Computed values

Task: estimate the DFT (r2SCAN) result for orthorhombic ErOsIr (Imma) (remark: 4f moments left out).
Answer: magnetic moment per atom 0.0 μ_B/atom

Q: What does DFT (r2SCAN) give for orthorhombic TiCoB3 (Cmcm)?
A: The magnetic moment per atom is 0.0 μ_B/atom.